First-principles data

Q: What does r2SCAN+rVV10 give for tetragonal (P42/nmc) Hf0.5Zr0.5O2 with Ga on 3.12% of the cation sites and Ta on 3.12% of the cation sites (stress-free, one quasi-random Hf15Zr15GaTaO64 cell)?
A: The volume per cation is 33.25 Å³.

Task: estimate the r2SCAN+rVV10 result for ZrO2 (Pca2₁) doped with Ti at 6.25% of the cation sublattice ((001) film at -1% biaxial strain, one quasi-random Zr30Ti2O64 cell).
Answer: volume per cation 33.14 Å³, mean polar displacement of the anions from their fluorite sites 0.294 Å and average in-plane normal stress, (σ1 + σ2)/2, tension positive -4.4 GPa